DFT results

Zr₂Pt₂In in P4₂/mnm, No. 136 / r²SCAN / D_calc 11.76 g/cm^3 / energy relative to competing phases -21 meV atom⁻¹ / cohesive energy E_c 6.09 eV atom⁻¹ / Fermi-level density of states 0.53 per eV per atom
CaIrIn₂ in Cmcm, No. 63 / r²SCAN / heat of formation -0.6 eV atom⁻¹